Computed values

PET-OMat-S+D3(BJ) (machine-learned potential) gives a neutral vacant tellurium site in trigonal In2Ga2Se3Te in P3m1 (-3% biaxial strain in the (0001) plane of the ordered structure, 32-atom supercell, referenced to the pure elements) a formation enthalpy of 0.54 eV.